Calculated properties

SrCaTiSnO6 (Pmmm) / vdW-DF-C09 / volume 12.6 Å³ per atom
S1 Se1 Te2 Zn4 (P-42m, no. 111) / PBE+D4 / volume 24.8 Å³ per atom